Computed values

formula  method  remark  ideal work of separation (W_sep) [J/m2]
Fm-3m LaSe(100) on P-4m2 HgCdTe2(001) [zincblende (100)]  r2SCAN+rVV10  this method failed a lab check: work of separation  1.18